First-principles data

Compound; System; Method; Remark; IR intensity per cell with the field normal to the surface [km/mol]
Ge(100)-(2×1), with one H on each dimer atom; "band of the rock of CH3 bonded to N (mixed with the N-C stretch of CH2 bonded to C and N; the higher in wavenumber of 2 such; 2 modes per cell) at the reacting site after the step Ge-H* + Hf(NEtMe)4 → Ge-Hf(NEtMe)3* + HNEtMe, 1.3 nm² cell"; PBEsol; "not checked against measurements; the product may have lower forms"; 14
β-Si3N4(0001) with 6.0 NH2/nm² and 6.0 NH/nm²; "band of the bend of CH bonded to two C and Ru (mixed with the C-C stretch of CH bonded to two C and Ru; the highest in wavenumber of 4 such; 2 modes per cell) at the reacting site after the step N-H* + RuCp2 → N-Ru(C5H5)* + CpH, A_cell = 1.5 nm²"; rev-vdW-DF2; "not checked against measurements; the product may have lower forms"; 0.7